With MACE-MPA-0 (machine-learned potential), we obtain for the (110) face of fluorite-type lutetium dihydride (space group #225) (film thickness 10.6 Å) a surface energy per unit area of 1.1 J/m². Calculations on the (101) face of Fe₂LaGe₂ (space group #139) (film thickness 3.8 Å) with PBEsol (remark: doubtful) yield a surface energy per unit area of 1.7 J/m². Calculations on the (11-20) face of TaYC₂ (space group #166) (film thickness 9.7 Å) with PET-OMat-S (machine-learned potential) yield a surface energy per unit area of 2.2 J/m². Calculations on the (010) face of ordered In₀.₈Al₀.₂Sb (space group #8) (film thickness 9.1 Å) with PBEsol yield a surface energy per unit area of 0.5 J/m². Calculations on the (001) face of ZrSi₂ (zirconium disilicide) (space group #63) (film thickness 5.5 Å) with PET-OMat-S (machine-learned potential) yield a surface energy per unit area of 1.6 J/m². Calculations on the (11-20) face of AlGa₂As₃ (space group #156) (film thickness 6.1 Å) with PET-OMat-S (machine-learned potential) yield a surface energy per unit area of 0.6 J/m². With PET-OMat-S (machine-learned potential), we obtain for the (110) face of ordered PbTe₀.₅S₀.₅ (space group #123) (film thickness 9.4 Å) a surface energy per unit area of 0.2 J/m². Calculations on the (110) surface of GdC2 (space group I4/mmm) (10.4 Å film) with PET-OMat-S (machine-learned potential) (remark: not the ground state) yield a surface energy per unit area of 0.5 J/m².